An interstitial magnesium atom in C-type lanthanum oxide was studied in HSE06 (remark: this charge state isn't settled), where its nearest-neighbor Mg-O distance (charge state +2) equals 1.94 Å.